{"compound": "tantalum carbide", "space_group": "Fm-3m, no. 225", "system": "Co replacing C, chemical-potential range limited by precipitation of the pure elements or by vacancies forming spontaneously, without other compounds as competing phases", "method": "optB86b-vdW on r2SCAN geometries", "remark": "not checked against measurements", "E_sol(Co), Ta-rich, μ_Co = E_bulk(Co) [eV]": 2.19, "E_sol(Co), C-rich, μ_Co = E_bulk(Co) [eV]": 2.79}
{"compound": "niobium trialuminide", "space_group": "I4/mmm, no. 139", "system": "F interstitial, most favorable position, F surrounded by 2 Al and 1 Nb atoms, supplied by HF decomposition with H2 evolution", "method": "RPBE on rescaled r2SCAN geometries", "remark": "not checked against measurements", "E_sol (no ZPE) [eV]": 2.49, "energy of solution corrected for zero-point vibrations using r2SCAN frequencies [eV]": 2.45}
{"compound": "hydrogenated amorphous silicon carbonitride (SiCN:H) with 39% H (modelled as Si36N22C28H54)", "system": "one He atom, at one cell's lowest site, centred 2.68 Å from the nearest atom of the undisturbed glass, closest contact He to H 2.68 Å", "method": "PBE0-D3(BJ) on r2SCAN+rVV10 geometries", "remark": "not checked against measurements; the glass is a bond-switching model", "ΔE_sol (free gas → dissolved state, negative if exothermic) [eV]": -0.04}
{"compound": "amorphous SiOCN with 11 at.% H (Si40O40N18C10H14 model)", "system": "one Ar atom, most stable site in a single supercell, center 2.83 Å from the nearest unperturbed host atom, shortest guest–host distance d(Ar–H) = 2.83 Å", "method": "r2SCAN+rVV10", "remark": "not checked against measurements; the glass is a bond-switching model", "ΔE_sol (free gas → dissolved state, negative if exothermic) [eV]": -0.28, "E_sol(with ZPE) − E_sol(without ZPE) [eV]": 0.01}